DFT results

CdI2-type magnesium dibromide (P$\bar{3}$m1), biaxial ε$_∥$ = -0.5%, (0001) plane / PBE+D3(BJ) (remark: without LO-TO splitting) / highest optical phonon frequency at Γ: 307 cm-1
rhombohedral InGaNAs (R3m) / LDA (remark: without LO-TO splitting) / highest optical phonon frequency at Γ: 559 cm-1